TiOF2 (titanyl fluoride) (Cmcm, #63) by r2SCAN+rVV10 → enthalpy of formation -3.55 eV/atom
SbF3 (Swarts reagent) (R3m, #160) by r2SCAN+rVV10 → magnetic moment 0.00 Bohr magnetons per atom
Y2BiTh2O6 (I4/mmm, #139) by DFT-r2SCAN → calculated energy band gap 0.00 eV
KSnSb (R3m, #160) by DFT-HSE06 → calculated E_g^dir 0.84 eV